Computed values

In2CoNiBi2 in R3m, +0.75% uniaxial strain along [0001] by GGA-PBEsol => N(E) within ~0.2 eV of EF 0.705 states/eV per atom, E_strain 0.151 meV per atom, uniaxial stress σ (positive in tension) 0.312 GPa
Mn2GaSi in Pmn21, spins ferromagnetic by GGA-PBE => V/N 13.1 Å³ per atom